Calculated properties

revPBE+SOC gives KMgYN$_2$ [P$\bar{4}$m2] (at 1 GPa) (remark: doubtful) a reciprocal of the direction-averaged inverse hole effective mass of 2.643 m_e. DFT-PBE predicts that Hf$_2$TiNiSi$_8$ [Pm] (+3% biaxial strain in the (001) plane) has a N(E) within ~0.4 eV of E$_F$ of 0.307 states/eV per atom. SevenNet-0 (machine-learned potential) predicts that Pb$_2$ZrHfO$_6$ [P4/mmm] has a cell volume per atom of 15 Å³ per atom. PBE+D3(BJ) gives 2H-WSe2 [P63/mmc] (+2.4% biaxial strain in the (0001) plane) an ε$_⊥$ (normal to the (0001) plane) of -0.885 %. In the lab, CoAl (Pm-3m) shows a bulk modulus of 162 GPa (CsCl type). AM05 gives B2 CoAl a compression modulus of 196 GPa. DFT-PBE gives Sb2S2Te [I4/mmm] (at 2 GPa) a cell volume per atom of 25 Å³ per atom. DFT-r2SCAN predicts that ScBi2GaO6 [R-3] (-3% biaxial strain in the (0001) plane, other dimensions held) has a reciprocal of the direction-averaged inverse hole effective mass of 1.487 m_e. optB88-vdW gives PbTi$_2$HfO$_6$ [P4/mmm] (on the lattice of BaTi2HfO6) a N(E) within ~0.2 eV of E$_F$ of 0.614 states/eV per atom.